Simulation summary

Task: estimate the optB88-vdW//rev-vdW-DF2 result for Zn(C<sub>2</sub>H<sub>5</sub>)<sub>2</sub> on Cl/Ir(111) at an Cl precoverage of 6.8 atoms/nm² (supercell area of 1.03 nm²) (remark: the same calculation in rev-vdW-DF2 missed its lab check on clean surfaces; an adsorbed state may be short-lived; it may split as it lands).
Answer: adsorption energy, with more negative values meaning stronger binding -1.39 eV and adsorption energy difference from the bare surface (positive if weaker) 0.42 eV

Task: estimate the rev-vdW-DF2 result for SiH<sub>3</sub>N(CH<sub>3</sub>)<sub>2</sub>/CO-covered tetragonal MoSi<sub>2</sub>(112) (Si-terminated, 8.1 CO/nm²) (supercell area of 1.24 nm²) (remark: this method missed its lab check on clean surfaces; the surface itself rearranges; the layer rearranges into a lower form than its reference; the layer has a lower arrangement that the search missed; may include a further rebuilding of the surface).
Answer: adsorption energy, with more negative values meaning stronger binding -0.40 eV

Q: What does optB88-vdW//rev-vdW-DF2 give for CoCl<sub>2</sub> on Al/Co-terminated CoAl(110) with 6.6 preadsorbed Cl atoms/nm² (supercell area of 0.91 nm²) (remark: the same calculation in rev-vdW-DF2 missed its lab check on clean surfaces)?
A: The adsorption energy, with more negative values meaning stronger binding is -2.01 eV.

Task: estimate the RPBE//rev-vdW-DF2 result for HN(CH<sub>3</sub>)<sub>2</sub> at Al-terminated ZrAl<sub>3</sub>(110) (D0₂₃ phase) (remark: the same calculation in rev-vdW-DF2 missed its lab check).
Answer: adsorption energy, with more negative values meaning stronger binding -0.62 eV and ΔE<sub>f</sub> (vs. CH<sub>4</sub>(g), NH<sub>3</sub>(g), H<sub>2</sub>(g)) 1.57 eV

Task: estimate the RPBE//rev-vdW-DF2 result for P(CH<sub>3</sub>)<sub>3</sub> on the Al/Cu-terminated η2-CuAl(001) surface, with a the longest and b the shortest cell axis (remark: the same calculation in rev-vdW-DF2 missed its lab check).
Answer: adsorption energy, with more negative values meaning stronger binding -0.62 eV and ΔE<sub>f</sub> (vs. CH<sub>4</sub>(g), PH<sub>3</sub>(g), H<sub>2</sub>(g)) 1.11 eV

Q: What does r²SCAN+rVV10 give for OH/WC(0001) (W-terminated, clean) (1.14 intact molecules per nm²) (remark: this method missed its lab check; at best metastable, as a reacted form is lower in r2SCAN+rVV10)?
A: The E<sub>ad</sub> (negative values indicate attraction to the surface) is -4.87 eV.

Task: estimate the ωB97M-V//r²SCAN+rVV10 result for pyridine adsorbed on chlorinated α-Al2O3(0001), with 5.1 terminal Cl and 5.1 bridging OH per nm² (coverage 0.73 per nm², intact) (remark: not checked against measurements; at best metastable, as a reacted form is lower in r2SCAN+rVV10).
Answer: E<sub>ad</sub> (negative values indicate attraction to the surface) -1.14 eV

Task: estimate the rev-vdW-DF2 result for SiCl<sub>4</sub>* on Mo<sub>3</sub>Si(110) (Si-terminated) with 17.7 Mo per nm² pre-adsorbed (supercell area of 1.35 nm²) (remark: this method missed its lab check on clean surfaces; an adsorbed state may be short-lived; it may split as it lands).
Answer: adsorption energy, with more negative values meaning stronger binding -0.76 eV

Task: estimate the HSE06-D3//r²SCAN+rVV10 result for MoCl<sub>5</sub> adsorbed on a bare GaAs(110) slab (0.74 intact molecules per nm²) (remark: the same calculation in r2SCAN+rVV10 missed its lab check; partly dissociated, with a bond stretched by over 18%).
Answer: E<sub>ad</sub> (negative values indicate attraction to the surface) -2.73 eV

Task: estimate the optB88-vdW//rev-vdW-DF2 result for Ni(dmap)2 adsorbed on Ni/Si-terminated NiSi(111) precovered with 2.6 N(CH3)2 per nm² (1.54 nm² cell, dmap: 1-dimethylamino-2-propoxide) (remark: the same calculation in rev-vdW-DF2 missed its lab check on clean surfaces; the layer rearranges into a higher form than its reference, and a lower one may exist).
Answer: adsorption energy, with more negative values meaning stronger binding -2.93 eV

Task: estimate the RPBE//rev-vdW-DF2 result for Si<sub>3</sub>H<sub>8</sub>/CH<sub>3</sub>-covered tetragonal WSi<sub>2</sub>(112) (Si-terminated, 4.8 CH<sub>3</sub>/nm²) (supercell area of 1.24 nm²) (remark: the same calculation in rev-vdW-DF2 missed its lab check on clean surfaces).
Answer: adsorption energy, with more negative values meaning stronger binding 0.29 eV and adsorption energy difference from the bare surface (positive if weaker) 0.02 eV

Q: What does HSE06-D3//r²SCAN+rVV10 give for EtOH adsorbed on β-Si3N4(0001) with 6.0 Cl and 6.0 NH per nm² (coverage 0.67 per nm², intact) (remark: not checked against measurements; at best metastable, as a reacted form is lower in r2SCAN+rVV10)?
A: The E<sub>ad</sub> (negative values indicate attraction to the surface) is -0.27 eV.

Q: What does r²SCAN+rVV10//rev-vdW-DF2 give for MoOCl4 adsorbed on Mo(321) precovered with 5.4 Si per nm² (1.11 nm² cell) (remark: the same calculation in rev-vdW-DF2 missed its lab check on clean surfaces; it may split as it lands)?
A: The adsorption energy, with more negative values meaning stronger binding is -4.79 eV and the adsorption energy difference from the bare surface (positive if weaker) is 2.80 eV.

Task: estimate the optB88-vdW//rev-vdW-DF2 result for atomic Cl adsorbed on Ru/Si-terminated CsCl-type RuSi(110) precovered with 2.1 tmm per nm² (0.97 nm² cell, tmm: trimethylenemethane) (remark: the same calculation in rev-vdW-DF2 missed its lab check on clean surfaces).
Answer: adsorption energy, with more negative values meaning stronger binding -3.30 eV and adsorption energy difference from the bare surface (positive if weaker) -0.31 eV

Q: What does RPBE-D3//r²SCAN+rVV10 give for SiMe3(NMe2) adsorbed on GaN(0001), with three Cl for every four top Ga atoms (coverage 0.95 per nm², intact) (remark: not checked against measurements; the gap nearly closes, so it's sensitive to the cell and method; the slab has an unscreened polarization field)?
A: The E<sub>ad</sub> (negative values indicate attraction to the surface) is -0.46 eV.

Task: estimate the RPBE//rev-vdW-DF2 result for CH<sub>4</sub> adsorbed on the Ru(10-15) surface precovered with 7.4 × 10^14 CH<sub>3</sub>/cm² (supercell area of 1.35 nm²) (remark: the same calculation in rev-vdW-DF2 missed its lab check on clean surfaces).
Answer: adsorption energy, with more negative values meaning stronger binding 0.12 eV and adsorption energy difference from the bare surface (positive if weaker) 0.03 eV

Task: estimate the vdW-DF2 result for BCl3 adsorbed on bare Ni(100) (coverage 1.04 per nm², intact) (remark: the same calculation in r2SCAN+rVV10 missed its lab check; at best metastable, as a reacted form is lower in r2SCAN+rVV10).
Answer: E<sub>ad</sub> (negative values indicate attraction to the surface) -0.51 eV

Q: What does optB88-vdW//rev-vdW-DF2 give for H2 adsorbed on Si-terminated PtSi(011) (axes b < a < c) precovered with 5.1 CH3 per nm² (supercell area of 1.58 nm²) (remark: the same calculation in rev-vdW-DF2 missed its lab check on clean surfaces)?
A: The adsorption energy, with more negative values meaning stronger binding is -0.07 eV.

Q: What does rev-vdW-DF2 give for adsorbed SiH<sub>2</sub>Cl<sub>2</sub> on the silicon-terminated (111) surface of NiSi<sub>2</sub> already bearing 1.7 PF<sub>3</sub> per square nanometer (supercell area of 1.15 nm²) (remark: this method missed its lab check on clean surfaces; an adsorbed state may be short-lived)?
A: The adsorption energy, with more negative values meaning stronger binding is -0.40 eV and the adsorption energy difference from the bare surface (positive if weaker) is -0.04 eV.

Q: What does RPBE-D3//r²SCAN+rVV10 give for BF<sub>3</sub> adsorbed on a bare AlN(10-10) slab (1.08 intact molecules per nm²) (remark: not checked against measurements; at best metastable, as a reacted form is lower in r2SCAN+rVV10; a bond of the surface opens)?
A: The E<sub>ad</sub> (negative values indicate attraction to the surface) is -0.01 eV.

Q: What does RPBE//rev-vdW-DF2 give for adsorbed TaI<sub>5</sub> on the silicon-terminated (10-12) surface of TaSi<sub>2</sub> already bearing 6.5 CH<sub>3</sub> per square nanometer (supercell area of 1.53 nm²) (remark: the same calculation in rev-vdW-DF2 missed its lab check on clean surfaces; the surface itself rearranges; an adsorbed state may be short-lived)?
A: The adsorption energy, with more negative values meaning stronger binding is 0.28 eV.

Task: estimate the RPBE-D3//r²SCAN+rVV10 result for SiMe4 adsorbed on fluorinated bixbyite Y2O3(111), with 3.1 bridging F per nm² (0.52 intact molecules per nm²) (remark: not checked against measurements).
Answer: E<sub>ad</sub> (negative values indicate attraction to the surface) -0.66 eV

Task: estimate the r²SCAN+rVV10//rev-vdW-DF2 result for SiCl4 adsorbed on Si-terminated MnP-type RhSi(011) (axes b < a < c) precovered with 10.1 F per nm² (1.58 nm² cell) (remark: the same calculation in rev-vdW-DF2 missed its lab check on clean surfaces; the surface itself rearranges; the layer rearranges into a lower form than its reference; the layer has a lower arrangement that the search missed; may include a further rebuilding of the surface).
Answer: adsorption energy, with more negative values meaning stronger binding -0.57 eV and adsorption energy difference from the bare surface (positive if weaker) -0.06 eV

Task: estimate the r²SCAN+rVV10//rev-vdW-DF2 result for AlClI<sub>2</sub> on Al-terminated NiAl(100) (remark: the same calculation in rev-vdW-DF2 missed its lab check; some starts fell apart, so it may be short-lived).
Answer: adsorption energy, with more negative values meaning stronger binding -3.20 eV and formation energy (reference phases: Al(s), HCl(g), HI(g), H<sub>2</sub>(g)) -6.12 eV

Q: What does RPBE-D3//r²SCAN+rVV10 give for AlMe2(OiPr) adsorbed on hydroxylated monoclinic HfO2(001), with 7.6 bridging OH per nm² (0.95 intact molecules per nm²) (remark: not checked against measurements; counts from the monomer, though the vapour can be largely dimers)?
A: The E<sub>ad</sub> (negative values indicate attraction to the surface) is -2.22 eV.

Task: estimate the RPBE//rev-vdW-DF2 result for Co(iPr-amd)2 adsorbed on Si-terminated CoSi2(111) precovered with 4.0 CH3 per nm² (1.49 nm² cell, iPr-amd: N,N'-diisopropylacetamidinate) (remark: the same calculation in rev-vdW-DF2 missed its lab check on clean surfaces; may be bound too weakly, as this method favours another spin).
Answer: adsorption energy, with more negative values meaning stronger binding 0.60 eV

Q: What does HSE06-D3//r²SCAN+rVV10 give for XeF<sub>2</sub>/hydroxylated wz-ZnO(0001) with a bridging OH coverage of 5.6 nm⁻² (0.92 intact molecules per nm²) (remark: not checked against measurements; the slab has an unscreened polarization field; at best metastable, as a reacted form is lower in r2SCAN+rVV10)?
A: The E<sub>ad</sub> (negative values indicate attraction to the surface) is -0.44 eV.

Task: estimate the optB88-vdW//rev-vdW-DF2 result for SiH4 adsorbed on Si-terminated IrSi(011) (axes b < a < c) precovered with 4.4 PF3 per nm² (supercell area of 1.57 nm²) (remark: the same calculation in rev-vdW-DF2 missed its lab check on clean surfaces).
Answer: adsorption energy, with more negative values meaning stronger binding -0.34 eV

Task: estimate the rev-vdW-DF2 result for CH<sub>3</sub>OH adsorbed on the (211) face of rhodium with an existing adlayer of 1.7 EtCp/nm² (supercell area of 1.78 nm²) (remark: this method missed its lab check on clean surfaces).
Answer: adsorption energy, with more negative values meaning stronger binding -0.76 eV

Q: What does rev-vdW-DF2 give for AlCl3 adsorbed on Al/Ir-terminated IrAl(110) precovered with 9.8 F per nm² (1.02 nm² cell) (remark: this method missed its lab check on clean surfaces; the surface itself rearranges; the layer rearranges into a lower form than its reference; an adsorbed state may be short-lived; it may split as it lands; the layer has a lower arrangement that the search missed; the search may have missed a lower arrangement of the layer; may include a further rebuilding of the surface)?
A: The adsorption energy, with more negative values meaning stronger binding is -2.30 eV.

Q: What does rev-vdW-DF2 give for RuF5 adsorbed on Al/Ru-terminated RuAl(110) (remark: this method missed its lab check)?
A: The adsorption energy, with more negative values meaning stronger binding is -5.42 eV and the formation energy w.r.t. Ru(s) + HF(g) + H<sub>2</sub>(g) is -1.03 eV.

Q: What does vdW-DF2 give for (2,4-dimethylpentadienyl)(ethylcyclopentadienyl)ruthenium adsorbed on bare β-Mo2N(001) (coverage 0.69 per nm², intact) (remark: the same calculation in r2SCAN+rVV10 missed its lab check; partly dissociated, with a bond stretched by over 18%; the surface is metastable, as it has a lower form)?
A: The E<sub>ad</sub> (negative values indicate attraction to the surface) is -2.47 eV.